Calculated properties

Task: estimate the hybrid DFT (HSE06) result for O-deficient site (V_O) with added F close to the a-HfO2/a-InGaZnO4 interface (1.1 Å from interface 1 on the amorphous HfO2 side) (remark: one site in one model; a nearby site is lower; a lower state of another sort isn't counted; a lower structure may be missing; includes a wider rearrangement of the stack; not checked against measurements).
Answer: binding energy of F relative to interstitial F at 5.5 Å into the amorphous HfO2, positive for bound, EF at the a-InGaZnO4 VBM 3.09 eV and binding energy relative to interstitial F 5.5 Å into amorphous HfO2, bound positive, midgap Fermi level of amorphous InGaZnO4 3.09 eV